Simulation summary

At the optB86b-vdW level, a 4-monolayer MoS₂ film in the AbA/BcB/CaC/AbA configuration (sites lettered from the bottom, anions in capitals) (remark: not checked against measurements) shows a valence-band maximum (VBM) vs. vacuum above the slab of -5.595 eV and a conduction band minimum relative to the top vacuum level of -4.595 eV.

According to r2SCAN-D4//PBE0-D3(BJ), the gas-phase reaction InMe2(iBu) → InMe2 + iBu (remark: not checked against measurements) has a bond dissociation enthalpy, ΔH_298 of 224.0 kJ mol⁻¹.

At the rev-vdW-DF2 level, the (10-10) NbSi₂ surface [P6₄22, #181] (outer planes as cut: Nb/Si2/Si/Nb2 at depths of 0.0/0.7/1.3/2.1 Å) (remark: not checked against measurements) shows a surface energy (at mid-range chemical potentials) of 2.66 J m-2, a surface energy (Si-poor limit) of 2.57 J m-2 and a surface energy (Si-rich limit) of 2.76 J m-2.

According to PBE0-D3(BJ)/SMD//B3LYP-D4, the oxidation of the Si–Ge bond in the SiGe cluster model SiH₂(OH)-GeH₃ by H₂O₂ in aqueous solution (3 further explicit waters, etchant at 1 mol/L, multistep oxidation) (remark: this method missed its lab check) has a reactant-complex free energy at 25 °C, referenced to the free reactants of 20.1 kJ mol⁻¹, a relative Gibbs energy of intermediate 1 (adduct, 25 °C, separated reactants = 0) of 79.6 kJ mol⁻¹, a Gibbs free energy of the second intermediate (adduct) relative to the separated reactants at 25 °C of 41.0 kJ mol⁻¹, a Gibbs energy of the third transition state relative to the separated reactants (Ge-O forms, Si-Ge breaks, O-O breaks and H transfer, 25 °C) of 72.9 kJ/mol and a ΔGPC relative to isolated reactants (T = 25 °C) of -428.7 kJ mol⁻¹.